First-principles data

clean Ru(0001), reaction [C4H10O3P]H* + Hf(MeCp)2Me(OMe) → [C4H10O3P]Hf(MeCp)2(OMe)* + CH4 (Hf(MeCp)2Me(OMe) = methoxo(methyl)bis(methylcyclopentadienyl)hafnium) at a full inhibitor layer of butylphosphonic acid (bound by BuPO3H2 → PC4H10O3* + ½ H2; 5.7 per nm²), less one molecule per cell,, 1.57 nm² slab cell, gas phase at 10 Pa by transition-state theory on r2SCAN+rVV10 (remark: not checked against measurements; from a constrained structure, not a true saddle; the reference layer relaxed to a lower form; with estimated vibrations) → log10 of the prefactor of the reaction from the adsorbed state in s⁻¹ (250 °C) 10.5, log10 of the rate constant of the reaction from the adsorbed state in s⁻¹ (250 °C) -26.0
amorphous Al2O3 with 7.2 OH per nm², reaction Ru(PhEt)(Et-chd) → Ru(PhEt)* + Et-chd (Ru(PhEt)(Et-chd) = (1-ethyl-1,4-cyclohexadiene)(ethylbenzene)ruthenium), 1.11 nm² cell by HSE06-D3(BJ)//r2SCAN+rVV10 (remark: r2SCAN+rVV10 missed its lab check on barriers; a lower path may exist; from a constrained structure, not a true saddle; one patch of a glass that a learned potential made; the slab has a lower form) → activation barrier (from the adsorbed state) 2.61 eV, transition-state energy (relative to the separated reactants) 1.25 eV